formula & space group & functional & Ti-3d N(EF) per eV per Ti atom & Ag-4d N(EF) per eV per Ag atom & In-5s N(EF) per eV per In atom & In-5p N(EF) per eV per In atom \\
\hline
TiAgIn & Cmcm, orthorhombic & r2SCAN & 0.72 & 0.044 & 0.039 & 0.30 \\